DFT results

When tetragonal (P42/nmc) ZrO2 with Bi on 6.25% of the cation sites and compensating vacancies on 1.56% of the O sites (stress-free, one quasi-random Zr30Bi2O63 cell) is calculated with r²SCAN+rVV10, the mean Bader charge of Bi is 1.98 e, the mean Bader charge of Zr is 2.69 e and the mean Bader charge of O is -1.35 e.

We ran r²SCAN on PBEsol geometries on anti-site disordering in Rh<sub>2</sub>Si (Pnma) (long-range order parameter 0.74, where 1 is ordered and 0 random) (remark: the perfect host distorts too) and found that its rough share of the projected density of states at the Fermi level (on Si) is 2 % and its rough share of the projected density of states at the Fermi level (on Rh) is 98 %.

When Ta-doped polar orthorhombic (Pca2_1) HfO<sub>2</sub> with Ta on 12.5% of the cation sites and compensating vacancies on 3.12% of the cation sites (stress-free, one quasi-random Hf27Ta4O64 cell, uniform polarization reversal with the polar and spacer layers swapping roles) is calculated with r²SCAN+rVV10, the volume per cation site (at the transition state) is 34.91 Å³ and the computed band gap (at the transition state) is 4.4 eV.

We ran rev-vdW-DF2 on RuO3 adsorbed on Ru(10-15) (remark: this method missed its lab check on binding energies) and found that its harmonic free energy of adsorption at 10 Pa (200 °C) is -4.94 eV, its harmonic free energy of adsorption at 10 Pa (300 °C) is -4.65 eV and its harmonic free energy of adsorption at 10 Pa (400 °C) is -4.36 eV.

We ran r²SCAN on RuSi (Pm-3m) (in tension along [111], other stresses relaxed) and found that its stiffness of the softest long-wavelength acoustic wave (at 5% tensile strain) is 78.8 GPa and its stiffness of the softest long-wavelength acoustic wave (at 7.5% tensile strain) is 71.7 GPa.

We ran r²SCAN on a missing silicon atom near the interface of pseudomorphic Si<sub>0.75</sub>Ge<sub>0.25</sub> on Si(001) (4.8 Å into the Si from interface 1, at a site bonded to 4 Si) (remark: one site in one model; the same calculation in HSE06 missed its lab check) and found that its transition level above valence band of Si0.75Ge0.25 (0/-1) is 0.28 eV and its transition level above valence band of Si0.75Ge0.25 (-1/-2) is 0.41 eV.

We ran r²SCAN on HSE06 geometries on F on the O site neighboring an O vacancy in monoclinic ZrO<sub>2</sub> (P2<sub>1</sub>/c) (charge 0, spin 1/2, on the O site with 4 Zr at a mean 2.21 Å and the O site with 3 Zr at a mean 2.09 Å, about C1 symmetry, nucleus: Zr with 5 O at 2.11 to 2.23 Å and 1 F at 2.23 Å, with the most spin) and found that its net spin on the atom (in its Voronoi cell) is 0.378 electrons.

We ran scalar-relativistic LDA on a neutral Ga atom interacting with a neutral Br atom in vacuum (lowest electronic state found, classical scattering by the repulsive part of the potential, by centre-of-mass energy) (remark: not checked against measurements) and found that its momentum-transfer cross section (at 100 eV) is 3.88 Å², its momentum-transfer cross section (at 300 eV) is 2.42 Å², its momentum-transfer cross section (at 1000 eV) is 1.36 Å² and its momentum-transfer cross section (at 3000 eV) is 0.706 Å².